Simulation summary

rhombohedral HgAsP (R3m) was studied in PBE0 (remark: doubtful: it relaxed to a cell whose proportions differ from the given one's by over 8%), where its atomic volume equals 26.8 A^3/atom.
trigonal Ga5AlP4As2 (P3m1) (+1% uniaxial strain parallel to [11-20]) was studied in WC, where its energy relative to the unstrained structure equals 0.735 meV/atom and its uniaxial stress (+ tensile, − compressive) equals 1.109 GPa.
hexagonal Cd2CoSn (P6_3/mmc) was studied in MACE-MPA-0 (machine-learned potential) (remark: without LO-TO splitting), where its maximum zone-center phonon frequency (no LO-TO splitting) equals 179 cm-1.
Within rVV10, trigonal Sn2P2Te5 (P-3m1) is found to have a C44 of 37.72 GPa and a polycrystalline Poisson's ratio ν (Hill average) of 0.250.